DFT results

When Ti2Y2O7 (space group Cmc21) is calculated with r2SCAN (remark: signs depend on the cell's orientation), the second-order nonlinear coefficient d31 is 7.22 pm/V, the second-order nonlinear coefficient d33 is 7.15 pm/V and the second-order nonlinear coefficient d32 is -1.71 pm/V.
When K3CuC4N4 (space group R3c) is calculated with r2SCAN (remark: signs depend on the cell's orientation), the second-order nonlinear coefficient d33 is -1.25 pm/V, the second-order nonlinear coefficient d31 is 1.25 pm/V and the second-order nonlinear coefficient d22 is -0.30 pm/V.
We ran r2SCAN on ZrBaGe3O9 (space group P-6c2) (remark: signs depend on the cell's orientation) and found that its second-order nonlinear coefficient d22 is -0.03 pm/V.
We ran r2SCAN on AgAlO2 (space group Pna21) (remark: signs depend on the cell's orientation) and found that its second-order nonlinear coefficient d33 is -13.1 pm/V, its second-order nonlinear coefficient d32 is 3.36 pm/V and its second-order nonlinear coefficient d31 is 2.52 pm/V.
When Li3AlGeO5 (space group Pna21) is calculated with r2SCAN (remark: signs depend on the cell's orientation), the second-order nonlinear coefficient d33 is -0.71 pm/V, the second-order nonlinear coefficient d32 is 0.27 pm/V and the second-order nonlinear coefficient d31 is 0.01 pm/V.
We ran r2SCAN on half-Heusler TiPtSn (space group F-43m) (remark: signs depend on the cell's orientation) and found that its second-order nonlinear coefficient d14 is 46.6 pm/V.
We ran r2SCAN on C4H6ClLiN2 (space group Pca21) (remark: signs depend on the cell's orientation) and found that its second-order nonlinear coefficient d32 is 0.65 pm/V, its second-order nonlinear coefficient d33 is 0.28 pm/V and its second-order nonlinear coefficient d31 is 0.27 pm/V.
We ran r2SCAN on Bi4Ba8O17 (space group Cm) (remark: signs depend on the cell's orientation) and found that its second-order nonlinear coefficient d13 is 31.2 pm/V, its second-order nonlinear coefficient d33 is 23.2 pm/V, its second-order nonlinear coefficient d11 is 20.2 pm/V, its second-order nonlinear coefficient d31 is -18.7 pm/V, its second-order nonlinear coefficient d12 is -7.98 pm/V and its second-order nonlinear coefficient d32 is 5.20 pm/V.
We ran r2SCAN on wurtzite BeTe (space group P63mc) (remark: signs depend on the cell's orientation) and found that its second-order nonlinear coefficient d33 is 14.9 pm/V and its second-order nonlinear coefficient d31 is -2.39 pm/V.
We ran r2SCAN on MgIn2GeO6 (space group R3) (remark: signs depend on the cell's orientation) and found that its second-order nonlinear coefficient d33 is -1.93 pm/V, its second-order nonlinear coefficient d11 is 0.91 pm/V, its second-order nonlinear coefficient d22 is 0.53 pm/V and its second-order nonlinear coefficient d31 is 0.14 pm/V.
We ran r2SCAN on TaTiScO6 (space group P42nm) (remark: signs depend on the cell's orientation) and found that its second-order nonlinear coefficient d31 is -2.99 pm/V and its second-order nonlinear coefficient d33 is 1.79 pm/V.
We ran r2SCAN on Al3YSrO7 (space group Cmm2) (remark: signs depend on the cell's orientation) and found that its second-order nonlinear coefficient d32 is 0.31 pm/V, its second-order nonlinear coefficient d33 is -0.28 pm/V and its second-order nonlinear coefficient d31 is -0.23 pm/V.
We ran r2SCAN on WZnSrBaO6 (space group F-43m) (remark: signs depend on the cell's orientation) and found that its second-order nonlinear coefficient d14 is -0.38 pm/V.
We ran r2SCAN on La2O4 (space group Amm2) (remark: signs depend on the cell's orientation) and found that its second-order nonlinear coefficient d32 is 2.79 pm/V, its second-order nonlinear coefficient d31 is -2.56 pm/V and its second-order nonlinear coefficient d33 is 0.97 pm/V.
We ran r2SCAN on TaTl3Se4 (space group I-43m) (remark: signs depend on the cell's orientation) and found that its second-order nonlinear coefficient d14 is 13.2 pm/V.
We ran r2SCAN on TlSbP2S6 (space group P21) (remark: signs depend on the cell's orientation) and found that its second-order nonlinear coefficient d22 is 44.9 pm/V, its second-order nonlinear coefficient d14 is -7.16 pm/V, its second-order nonlinear coefficient d16 is 6.72 pm/V and its second-order nonlinear coefficient d23 is -2.26 pm/V.
When ZnBeTe2 (space group Cm) is calculated with r2SCAN (remark: signs depend on the cell's orientation), the second-order nonlinear coefficient d11 is 25.2 pm/V, the second-order nonlinear coefficient d32 is -21.7 pm/V, the second-order nonlinear coefficient d13 is -16.1 pm/V, the second-order nonlinear coefficient d33 is 13.2 pm/V, the second-order nonlinear coefficient d31 is 10.6 pm/V and the second-order nonlinear coefficient d12 is -10.4 pm/V.
We ran r2SCAN on Cu2SiSe3 (space group Cmc21) (remark: signs depend on the cell's orientation) and found that its second-order nonlinear coefficient d33 is 64.3 pm/V, its second-order nonlinear coefficient d31 is -34.4 pm/V and its second-order nonlinear coefficient d32 is -23.1 pm/V.
We ran r2SCAN on half-Heusler VRuSb (space group F-43m) (remark: signs depend on the cell's orientation) and found that its second-order nonlinear coefficient d14 is 53.3 pm/V.
We ran r2SCAN on CuPt-ordered InGaP2 (space group R3m) (remark: signs depend on the cell's orientation) and found that its second-order nonlinear coefficient d33 is 98.5 pm/V, its second-order nonlinear coefficient d22 is -42.4 pm/V and its second-order nonlinear coefficient d31 is -26.7 pm/V.
We ran r2SCAN on ordered In0.25Ga0.75N (space group Cm) (remark: signs depend on the cell's orientation) and found that its second-order nonlinear coefficient d32 is 4.58 pm/V, its second-order nonlinear coefficient d11 is 1.72 pm/V, its second-order nonlinear coefficient d12 is -1.61 pm/V, its second-order nonlinear coefficient d31 is 1.33 pm/V, its second-order nonlinear coefficient d33 is -1.02 pm/V and its second-order nonlinear coefficient d13 is -0.08 pm/V.
We ran r2SCAN on NaYB4H16 (space group C2221) (remark: signs depend on the cell's orientation) and found that its second-order nonlinear coefficient d14 is 0.03 pm/V.
We ran r2SCAN on ScMgCu3Se4 (space group P-43m) (remark: signs depend on the cell's orientation) and found that its second-order nonlinear coefficient d14 is -11.4 pm/V.
When MgZn2Te3 (space group Cc) is calculated with r2SCAN (remark: signs depend on the cell's orientation), the second-order nonlinear coefficient d33 is -40.3 pm/V, the second-order nonlinear coefficient d12 is -26.9 pm/V, the second-order nonlinear coefficient d11 is 26.9 pm/V, the second-order nonlinear coefficient d32 is 19.4 pm/V, the second-order nonlinear coefficient d31 is 18.7 pm/V and the second-order nonlinear coefficient d13 is -0.17 pm/V.